Computed values

According to HISS, a Si vacancy near the interface of SiO2 on the (1-100) face of 4H-SiC (interface 2, site 0.2 Å inside 4H-SiC, with 3 C and 1 O nearest neighbours bonded) (remark: one site in one model; a metastable level in HSE06; a broken-symmetry spin state; the same calculation in HSE06 missed its lab check) has an Et − Ev (-1/-2), 4H-SiC of 2.71 eV.